Calculated properties

At the ωB97M-V/SMD//B3LYP-D4 level, the second transition state in the aqueous cleavage of the Si-C bond of SiF3-C6H5 (a cluster model of a low-k film, as made or after a plasma) by F⁻ (3 further explicit waters, etchant at 1 mol/L, associative path; at this point: Si-O forms) shows a Si-C Wiberg bond order (bond to the leaving group) of 0.71, an IAO net charge q(Si) of the central atom of 1.93 e, an IAO charge on the leaving C of -0.44 e and a WBI(Si–O, forming) of 0.07. According to HSE06, a Cd-on-Zr substitution (Cd_Zr) in HfZrO4 (HZO) (No. 2) (ordered alloy) (remark: a further charge may be stable) has a lowest stable charge state q of -2 e. At the r²SCAN level, decohesion between adjacent (101) planes in Ti2N (dititanium nitride) (No. 136) (anti-rutile-type structure, cut between atomic planes 1.05 Å apart, with Ti outermost on both sides) (remark: r2SCAN probably overstates the clean faces' magnetism) shows a normal traction T_n at rigid opening δ = 1.05 Å of 28.1 GPa, a normal traction T_n at rigid opening δ = 1.4 Å of 17.6 GPa, a normal traction T_n at rigid opening δ = 1.9 Å of 7.33 GPa, a normal traction T_n at rigid opening δ = 2.6 Å of 4.20 GPa and a normal traction T_n at rigid opening δ = 3.6 Å of 1.69 GPa. At the RPBE//rev-vdW-DF2 level, the conversion of adsorbed ethylcyclopentadiene to surface-bound ethylcyclopentadienyl and atomic hydrogen on Ir(100) (EtCpH: 1-ethylcyclopentadiene) (remark: not checked against measurements) shows a ΔE of reaction with adsorbates at infinite separation of -0.76 eV.